Calculated properties

| Compound | Symmetry | System | Functional | Cleavage energy [J/m^2] |
|---|---|---|---|---|
| VOCl (vanadium(III) oxychloride) | Pmmn | sheet, 2 layers | rev-vdW-DF2 | 0.22 |